r2SCAN+U predicts that Co(VO)₂(PO₄)₂(001) [P2₁/c] (terminated by O over half a layer of P and 2 O) has an empty surface states below conduction bottom of 0.19 eV and a tensile surface stress averaged over directions of 0.3 N/m.